{"compound": "CsLiPbF6", "space_group": "P312", "method": "r2SCAN", "computed direct gap E_g,dir with spin-orbit coupling included [eV]": 4.45}